{"compound": "LiPbCl3", "space_group": "R3c, rhombohedral", "method": "DFT-r2SCAN", "static permittivity": 16.9}
{"compound": "Li3AlF6", "space_group": "R-3, rhombohedral", "method": "DFT-PBEsol", "static permittivity": 8.6}
{"compound": "Ca2HgF6", "space_group": "P-3m1", "method": "r2SCAN+rVV10", "static permittivity": 7.9}
{"compound": "Lu2AgBiTe2", "space_group": "P-3m1, trigonal", "method": "r2SCAN+rVV10", "static permittivity": 25.8}
{"compound": "ZrVO3(PO4)", "space_group": "P21/c, monoclinic", "method": "DFT-r2SCAN", "static permittivity": 8.3}
{"compound": "Li5Nb5W3O24", "space_group": "R3, rhombohedral", "method": "DFT-r2SCAN", "static permittivity": 38.7}
{"compound": "NaMgBO3", "space_group": "C2/m, monoclinic", "method": "DFT-r2SCAN", "static permittivity": 8.0}
{"compound": "HgO", "space_group": "C2/c", "experiment": "HgO (yellow, Pnma): static permittivity = 9.4 (298 K, at 100 kHz)", "method": "r2SCAN+rVV10", "static permittivity": 10.9}